{"compound": "clean C54-TiSi2(001)", "system": "surface Ti atom (bonded to 7 Si, and to N of the adsorbate; level with the adsorbate-free surface's top heavy atom) beside intact adsorbed N2O, adsorbed at an areal density of 0.64/nm²", "method": "PBEsol ΔSCF on r2SCAN+rVV10 geometries", "remark": "its lab check passed, but had no case like this; the thin slab distorts; the surface is metastable, as it has a lower form; at best metastable, as a reacted form is lower", "Ti 2p3/2 binding energy shift relative to the substrate peak [eV]": 0.50}
{"compound": "bare TiN(100) surface", "system": "surface Ti atom (bonded to 5 N, and to C of the adsorbate; 0.1 Å below the adsorbate-free surface's top heavy atom; one of 2 alike) beside the adsorbed product of the step RuCp2 → Ru(C5H5)* + C5H5*, adsorbed at an areal density of 0.86/nm²", "method": "PBEsol ΔSCF on r2SCAN+rVV10 geometries", "remark": "its lab check passed, but had no case like this; the product may have lower forms", "Ti 2p3/2 binding energy shift relative to the substrate peak [eV]": 0.15}